Computed values

Crystal, Space group, System, Functional, Remark, Result
Ti2AlC, "P63/mmc, no. 194", "(0001) cleavage, Mₙ₊₁AXₙ structure, interlayer cut at an interplanar distance of 2.28 Å, with Ti and Al terminations on the two faces", PBEsol on rescaled r2SCAN geometries, not checked against measurements, "relaxed W_sep (1×1 cell, total for the two surfaces) 4.05 J/m2; rigid W_sep (both faces together, unrelaxed) 4.09 J/m2; rigid-block cohesive strength estimated at the separation of maximum traction in r2SCAN 26.0 GPa"
titanium monosilicide (TiSi), "Pnma, no. 62", "(011) cleavage, FeB prototype, lattice setting b < c < a, cleavage between planes spaced 0.62 Å, both surfaces ending in Si", RPBE on rescaled r2SCAN geometries, not checked against measurements; may be of another magnetic state, "relaxed W_sep (1×1 cell, total for the two surfaces) 3.83 J/m2; rigid W_sep (both faces together, unrelaxed) 3.98 J/m2; rigid-block cohesive strength estimated at the separation of maximum traction in r2SCAN 29.8 GPa"
elemental magnesium (Mg), "P63/mmc, no. 194", "(11-20) cleavage, for a stepped cleave in a cell measuring 5.14 by 10.99 Å", r2SCAN, not checked against measurements, ideal work of separation to form two relaxed surfaces in the most favorable configuration found with r2SCAN 1.623 J/m2
palladium monosilicide (PdSi), "Pnma, no. 62", "(001) cleavage, MnP-type, b < a < c, cleaved between atomic layers 0.89 Å apart, both faces Si-terminated", r2SCAN, not checked against measurements, "relaxed W_sep (1×1 cell, total for the two surfaces) 3.40 J/m2; rigid W_sep (both faces together, unrelaxed) 3.62 J/m2; σ_max of the rigid traction–separation curve 24.1 GPa; opening displacement at peak traction 0.55 Å; rigid decohesion energy per bond crossing the cleavage plane 0.54 eV"
elemental rhodium (Rh), "Fm-3m, no. 225", "cleavage along a (111) plane doped with Se at Rh sites, 4.0 Se atoms/nm² (1 per 4 primitive surface cells), charge-neutral supercell, cleaved between atomic layers 2.19 Å apart", PBEsol on rescaled r2SCAN geometries, not checked against measurements; may be of another magnetic state, relaxed work of separation W_sep (both surfaces combined) 3.68 J/m2
tantalum(III) nitride (TaN), "P-6m2, no. 187", "(01-12) cleavage, WC-type structure, cut between atomic planes 0.42 Å apart, with N outermost on one side and Ta on the other, reconstructed in a cell of 2.94 × 11.69 Å", PBEsol on rescaled r2SCAN geometries, not checked against measurements, ideal work of separation to form two relaxed surfaces in the most favorable configuration found with r2SCAN 6.72 J/m2
titanium diboride (TiB2), "P6/mmm, no. 191", "(10-11) cleavage, AlB2 structure type, 1.36 Å gap between the cut planes, B termination on both surfaces", r2SCAN, not checked against measurements, "relaxed W_sep (1×1 cell, total for the two surfaces) 6.48 J/m2; rigid W_sep (both faces together, unrelaxed) 7.01 J/m2; σ_max of the rigid traction–separation curve 56.3 GPa; opening displacement at peak traction 0.52 Å; rigid decohesion energy per bond crossing the cleavage plane 0.79 eV"
IrAl3, "P63/mmc, no. 194", "(01-12) cleavage, Na3As prototype, cleavage across a 0.89 Å interplanar gap, each surface terminated by both Ir and Al", RPBE on rescaled r2SCAN geometries, not checked against measurements; may be of another magnetic state, "relaxed W_sep (1×1 cell, total for the two surfaces) 2.36 J/m2; rigid W_sep (both faces together, unrelaxed) 2.98 J/m2; rigid-block cohesive strength estimated at the separation of maximum traction in r2SCAN 22.1 GPa"
SiC, P63mc, "cleavage on the (10-10) plane, 6H polytype, a cut that shares one atomic plane's atoms between the two sides, with Si and C outermost on both sides", PBEsol on rescaled r2SCAN geometries, not checked against measurements; may be of another magnetic state; may depend on the slab's thickness, "relaxed W_sep (1×1 cell, total for the two surfaces) 6.83 J/m2"
ceric oxide (CeO2), "Fm-3m, no. 225", "(110) cleavage, cubic fluorite lattice, fracture between atomic layers initially separated by 1.92 Å, both terminating layers containing cerium and oxygen", r2SCAN, not checked against measurements; may depend on the slab's thickness, "relaxed W_sep (1×1 cell, total for the two surfaces) 2.45 J/m2"
MoC, P-6m2, "cleavage on the (10-10) plane, WC-type structure, cut between atomic planes 1.68 Å apart, with C outermost on one side and Mo on the other", PBEsol on rescaled r2SCAN geometries, not checked against measurements, "relaxed W_sep (1×1 cell, total for the two surfaces) 6.96 J/m2; rigid W_sep (both faces together, unrelaxed) 7.92 J/m2; rigid-block cohesive strength estimated at the separation of maximum traction in r2SCAN 60.9 GPa"
cobalt metal (Co), "P63/mmc, no. 194", "cleavage along a (0001) plane doped with Hf at Co sites, 4.78 Hf atoms/nm² (1 per 4 primitive surface cells), charge-neutral supercell, cleaved between atomic layers 1.98 Å apart", PBEsol, not checked against measurements, relaxed work of separation W_sep (both surfaces combined) 4.40 J/m2